According to PET-MAD-S 1.6 (machine-learned potential), Ba2SrMg (P4/mmm) (remark: without LO-TO splitting) has a top optical phonon of 149 cm⁻¹.

At the MACE-MPA-0 (machine-learned potential) level, AlAgCu2 (P4mm, no. 99) (remark: without LO-TO splitting) shows a top optical phonon of 258 cm⁻¹.